Computed values

Q: What does DFT-PBEsol give for Be2Pb2As3P [R3m]?
A: The D_calc is 6.343 g/cc, the average nearest-neighbor distance is 2.379 angstrom, the unit cell dimension a is 3.957 angstrom, the lattice parameter c is 39.85 angstrom, the mean nearest-neighbour distance of As is 2.296 angstrom and the mean nearest-neighbour distance of P is 2.305 angstrom.

Q: What does GFN1-xTB (tight binding) give for AlIn2Ga3P6 [Cm]?
A: The mean atomic volume is 24 Å3/atom.

Q: What does PBE+D3(BJ) give for a (110)-oriented surface of stishovite (SiO2) (5.9 Å film)?
A: The ionization energy is 7.9 eV.
In experiments on SiO2 (amorphous), the ionisation energy is 9.4 eV.

Q: What does PET-OMat-S (machine-learned potential) give for neutral C in an interstitial position (C_{i}) in TiNbRu4Al2 [R-3m] (32-atom cell, from the pure elements)?
A: The E_form is 1.4 eV.